harmonic transition-state theory on RPBE//rev-vdW-DF2 gives the reaction Ru(CH2CHCHCH2)(PhEt)* → Ru(CH2CHCHCH)(PhEt)* + H* on Ru(10-15) precovered with 1.2 PhEt per nm² (1.69 nm² cell, PhEt: ethylbenzene) (remark: may be too fast, as any rise to the separated fragments isn't counted) a common logarithm of the reaction probability per surface collision from the gas phase at 300 °C, layer blocking not included of 0.0.